Computed values

G0W0@r2SCAN, before the exciton predicts that double perovskite Ba2InSbO6 has a theoretical fundamental gap from G0W0 without electron–hole interaction of 3.09 eV.